DFT results

[r2SCAN] Hf2Zr2Pd (C2/m): Hf-site Vzz = 10.8 ×10²¹ V/m², ηQ(Hf) = 0.52, size of the Hf NMR quadrupolar coupling CQ = 882 MHz, highest pure quadrupole resonance frequency of hafnium = 184 MHz, Zr-site Vzz = 3.95 ×10²¹ V/m², ηQ(Zr) = 0.77